DFT results

[PBEsol] TaNb2Si2 [P4/mbm]: incompressibility = 212 GPa
[PBEsol] CaPt3Al2 [P6/mmm, No. 191]: incompressibility = 149 GPa
[r2SCAN] Nb6AgHg3 [Amm2, No. 38]: incompressibility = 133 GPa
[PBEsol] Mo2MnV2Co [C2/m, No. 12]: incompressibility = 262 GPa
[MACE-MPA-0 (machine-learned potential)] BaSrRu2Ir2O12 [C2, No. 5]: incompressibility = 82 GPa
[MACE-MPA-0 (machine-learned potential)] AgNb3O8 [Cm, No. 8]: incompressibility = 102 GPa
[PET-OMat-S (machine-learned potential)] LaRhGe [C2/m]: incompressibility = 75 GPa
[MACE-MPA-0 (machine-learned potential)] Ba2Ag [I4/mmm, No. 139]: incompressibility = 15 GPa
[PET-OMat-S (machine-learned potential)] MgIr2Sn2 [P-3m1]: incompressibility = 118 GPa
[MACE-MPA-0 (machine-learned potential)] SnS2 [Fd-3m]: incompressibility = 42 GPa [expt.: SnS2 (P-3m1): bulk modulus = 27.9 GPa]
[PBEsol] Ir2InGa [P4/mmm]: incompressibility = 219 GPa
[SevenNet-l3i5 (machine-learned potential)] zinc-blende BeSe [F-43m]: incompressibility = 79 GPa [expt.: bulk modulus = 92.2 GPa]
[PET-OMAD-S (machine-learned potential)] Sc8C4S2TeSe [Imm2]: incompressibility = 114 GPa
[rVV10] Pd3NiSe8 [C2/m, No. 12]: incompressibility = 62 GPa
[PET-OMat-S (machine-learned potential)] Mg6ZnIn2 [P-62m, No. 189]: incompressibility = 43 GPa
[PET-OMat-S (machine-learned potential)] Sc3AgZn8 [P3m1]: incompressibility = 79 GPa